Simulation summary

crystal	theory	remark	result
MgAl2S4 (2L)	r2SCAN+rVV10	-	normal stiffness 43.3 GPa/nm; shear stiffness 12.0 GPa/nm; gap between the layers' outermost nuclei 3.25 Å
YTe3 (2L)	r2SCAN+rVV10	-	normal stiffness 53.3 GPa/nm; shear stiffness 14.5 GPa/nm; gap between the layers' outermost nuclei 3.73 Å
LiClO2 (2L)	r2SCAN+rVV10	this method failed a lab check: normal stiffness	normal stiffness 57.5 GPa/nm
As2S3 (2L)	r2SCAN+rVV10	-	normal stiffness 56.5 GPa/nm; shear stiffness 15.7 GPa/nm; gap between the layers' outermost nuclei 2.13 Å
SnO (2L)	r2SCAN+rVV10	this method failed a lab check: normal stiffness	normal stiffness 84.5 GPa/nm
bilayer Mg(OH)2	r2SCAN+rVV10	this method failed a lab check: normal stiffness	normal stiffness 172 GPa/nm
Cu2Cl(OH)3 (2L)	r2SCAN+rVV10	this method failed a lab check: normal stiffness	normal stiffness 137 GPa/nm
Mg3Si2O5(OH)4 (2L)	r2SCAN+rVV10	this method failed a lab check: normal stiffness	normal stiffness 75.4 GPa/nm
YPS4 (2L)	r2SCAN+rVV10	-	normal stiffness 36.2 GPa/nm; shear stiffness 14.4 GPa/nm; gap between the layers' outermost nuclei 1.67 Å
bilayer LuOI	r2SCAN+rVV10	this method failed a lab check: normal stiffness	normal stiffness 39.1 GPa/nm
bilayer Li3TeO3(OH)	r2SCAN+rVV10	this method failed a lab check: normal stiffness	normal stiffness 63.0 GPa/nm
FeGa2S4 (2L)	r2SCAN+rVV10	-	normal stiffness 46.8 GPa/nm; shear stiffness 12.0 GPa/nm; gap between the layers' outermost nuclei 3.19 Å
ThS3 (2L)	r2SCAN+rVV10	-	normal stiffness 44.1 GPa/nm; shear stiffness 19.8 GPa/nm; gap between the layers' outermost nuclei 2.83 Å
CaCl2O4 (2L)	r2SCAN+rVV10	this method failed a lab check: normal stiffness	normal stiffness 67.7 GPa/nm
HfNBr (2L)	r2SCAN+rVV10	this method failed a lab check: normal stiffness	normal stiffness 52.1 GPa/nm
AgBiP2S6 (2L)	r2SCAN+rVV10	-	normal stiffness 58.8 GPa/nm; shear stiffness 17.5 GPa/nm; gap between the layers' outermost nuclei 1.68 Å